According to DFT-r2SCAN, a neutral oxygen vacancy (V$_{\mathrm{O}}$) (site 2 of 6) in lanthanum lutetium oxide La$_{3}$LuO$_{6}$ (Pm, monoclinic) (30-atom cell) has a mean outward displacement of first-shell atoms from the defect site of 0.006 Å and a maximum atomic displacement in the host lattice of 0.462 Å.

At the DFT-r2SCAN level, a neutral indium-on-bismuth antisite (In$_{\mathrm{Bi}}$) in Bi$_{2}$InSe$_{4}$I (C2/m, monoclinic) (24-atom cell) shows a mean outward displacement of first-shell atoms from the defect site of -0.051 Å and a maximum atomic displacement in the host lattice of 0.287 Å.

According to DFT-HSE06, a neutral sulfur vacancy (V$_{\mathrm{S}}$) (site 1 of 7) in CdZn$_{7}$S$_{7}$Se (Pm, monoclinic) (32-atom cell) has a mean outward displacement of first-shell atoms from the defect site of -0.162 Å and a maximum atomic displacement in the host lattice of 0.623 Å.

At the DFT-r2SCAN level, a neutral Co vacancy (site 2 of 4) in TaNbCo8Al2 (P3m1) (36-atom cell) shows a mean outward displacement of first-shell atoms from the defect site of -0.075 Å and a maximum atomic displacement in the host lattice of 0.083 Å.

According to DFT-r2SCAN, a neutral tellurium vacancy (V$_{\mathrm{Te}}$) in Tl$_{2}$ZnSiTe$_{4}$ (I$\bar{4}$2m, tetragonal) (32-atom cell) has a mean outward displacement of first-shell atoms from the defect site of 0.339 Å and a maximum atomic displacement in the host lattice of 1.212 Å.

At the DFT-r2SCAN level, a neutral nitrogen vacancy (V$_{\mathrm{N}}$) in Ti$_{6}$N$_{2}$O (P$\bar{3}$1m, trigonal) (27-atom cell) shows a mean outward displacement of first-shell atoms from the defect site of 0.070 Å and a maximum atomic displacement in the host lattice of 0.070 Å.

According to DFT-r2SCAN, a neutral Ag vacancy (site 5 of 5) in Ag14InSn (P4/mmm) (32-atom cell) has a mean outward displacement of first-shell atoms from the defect site of -0.039 Å and a maximum atomic displacement in the host lattice of 0.111 Å.

At the DFT-r2SCAN level, a neutral lanthanum vacancy (V$_{\mathrm{La}}$) in La$_{2}$Pd$_{3}$Zn$_{6}$ intermetallic (P31m, trigonal) (33-atom cell) shows a mean outward displacement of first-shell atoms from the defect site of -0.046 Å and a maximum atomic displacement in the host lattice of 0.215 Å.

According to DFT-r2SCAN, a neutral tungsten vacancy (V$_{\mathrm{W}}$) in WPt$_{6}$Zn intermetallic (P4/mmm, tetragonal) (32-atom cell) has a mean outward displacement of first-shell atoms from the defect site of 0.013 Å and a maximum atomic displacement in the host lattice of 0.065 Å.

At the DFT-r2SCAN level, a neutral platinum-on-copper antisite (Pt$_{\mathrm{Cu}}$) (next to 2 Au, 6 Cu and 4 Pt) in Pt$_{2}$AuCu$_{5}$ intermetallic (I4/mmm, tetragonal) (32-atom cell) shows a mean outward displacement of first-shell atoms from the defect site of 0.032 Å and a maximum atomic displacement in the host lattice of 0.073 Å.

At the DFT-r2SCAN level, a neutral Si-on-Ge antisite in Si4C3Ge (Pm) (32-atom cell) shows a mean outward displacement of first-shell atoms from the defect site of -0.024 Å and a maximum atomic displacement in the host lattice of 0.027 Å.

According to DFT-r2SCAN, a neutral Te vacancy in a sheet of InSiTe3 (30-atom cell) (remark: doubtful: a label or description may not fit the structure that was computed) has a mean outward displacement of first-shell atoms from the defect site of -0.399 Å.

At the DFT-r2SCAN level, a neutral Si vacancy (next to 1 Fe, 6 Mn and 6 Si) in Mn3FeSi4 (R3) (32-atom cell) shows a mean outward displacement of first-shell atoms from the defect site of -0.025 Å and a maximum atomic displacement in the host lattice of 0.059 Å.

At the DFT-r2SCAN level, a neutral zinc-on-mercury antisite (Zn$_{\mathrm{Hg}}$) (next to 1 S and 3 Se) in HgZn$_{2}$S$_{2}$Se (P3m1, trigonal) (36-atom cell) shows a mean outward displacement of first-shell atoms from the defect site of -0.180 Å and a maximum atomic displacement in the host lattice of 0.305 Å.

According to DFT-r2SCAN, a neutral Ag vacancy (next to 2 Ag, 6 In and 2 Sn) in Ag3In5Sn (Cm) (27-atom cell) has a mean outward displacement of first-shell atoms from the defect site of -0.088 Å and a maximum atomic displacement in the host lattice of 0.217 Å.

At the DFT-r2SCAN level, a neutral titanium-on-aluminum antisite (Ti$_{\mathrm{Al}}$) (11-fold site) in TiIrAl$_{5}$ intermetallic (P4/mmm, tetragonal) (28-atom cell) shows a mean outward displacement of first-shell atoms from the defect site of -0.003 Å and a maximum atomic displacement in the host lattice of 0.138 Å.